Crystal  System  Functional  Remark  Infrared intensity (per cell, field normal to the surface) [km/mol]
α-cristobalite SiO$_2$(101) with a single-silanol density of 4.9 nm⁻²  band of the antisymmetric deformation of CH3 bonded to N (the higher in wavenumber of 2 such; 3 modes per cell) at the reacting site after the step O-Hf(C5H5)(NMe2)2* → O-HfH(C5H5)(NMe2)* + MeN=CH2 (earlier: HfCp(NMe2)3 binds at O-H and loses NMe2 as HNMe2), 1.6 nm² cell  GGA-PBEsol  not checked against measurements; the product may have lower forms  11
Si(100)-(2×1):H with one H bonded to each Si of every dimer  band of the antisymmetric C-H stretch of CH2 bonded to two C (mixed with the antisymmetric C-H stretch of CH2 bonded to C and Si; one mode per cell) at the reacting site after the step Si-H* + Si(nPr)(OMe)3 → Si-Si(nPr)(OMe)2* + MeOH, 1.2 nm² cell  GGA-PBEsol  not checked against measurements; the product may have lower forms  1.2